Simulation summary

formula	symmetry	method	remark	energy of mixing from In4Sn and In4Pb in the C2/m structure [meV/atom]
monoclinic intermetallic In8SnPb	C2/m, No. 12	rev-vdW-DF2	doubtful: it includes the strain energy of another functional's geometry	1.115